formula & symmetry & system & functional & remark & result \\
\hline
O6Ta2V & C2/m & Cl atom occupying an O lattice site (next to 1 Ta), 1 out of 24 & PBEsol+DMFT & - & highest long-lived on-site d-electron moment in the paramagnetic (PM) phase 2.973 μ_B; largest unscreened (instantaneous) d-shell local moment 3.035 μ_B \\
LaP2Pd4 & P4_2/mnm & neutral P-on-Pd antisite defect, 28-atom host supercell & r²SCAN & - & mean density of states in a window of roughly ±0.4 eV centred on EF 0.476 states/eV per atom \\
SrAl4O7 & C2/c & Hf substituting for Sr, 1 in 4 & WC & doubtful: the moment doesn't fit the electron count, so bands are partly filled on this k-mesh & M_tot per cell 0.889 μ_B; largest local magnetic moment (spin contribution) 0.653 μ_B \\
GePt2Y & Pnma & In atom occupying a Ge lattice site, 1 out of 8 & r2SCAN+SOC & doubtful: it includes the strain energy of another functional's geometry & substitution energy 0.63 eV \\